Simulation summary

Crystal & Case & Method & Remark & X-ray absorption onset E$_{onset}$ at the O K edge (0.25 Mb criterion) [eV] & O K-edge XAS centroid (528–548 eV) [eV] & X-ray absorption peak energy E$_p$ (O K edge, 1st of 2 peaks) [eV] & O K-edge absorption peak energy (2nd of 2 peaks) [eV] \\
\hline
low-density a-InGaZnO$_4$ (ρ = 5.53 g/cm³) & O atom (neighbours Zn at 1.88 Å (which has 2 O), Zn at 1.89 Å (4 O), In at 2.14 Å (5 O); 3.3 Å from the defect) at an O vacancy (charge 0; the missing O was bonded to 2 In, 1 Ga and 1 Zn; nearest metals Zn at 1.5 Å, Ga at 1.6 Å, In at 2.3 Å, In at 2.6 Å and Zn at 3.8 Å), 1 eV broadening, energy scale calibrated to ZnO's measured peak & LAK with a full core hole on r²SCAN geometries & such values missed their lab check; a learned potential made the glass & 531.24 & 538.57 & 532.9 & 544.5 \\